## elemental rhodium (Rh) [Fm-3m], Ta randomly substituted for Rh, 12.0 defects per 100 lattice sites
DFT (PBEsol) results
typical Ta–Ta nearest-neighbor distance: 2.95 angstrom
typical shortest Ta–Rh distance for each Ta atom: 2.60 angstrom
typical Rh–Rh nearest-neighbor distance: 2.66 angstrom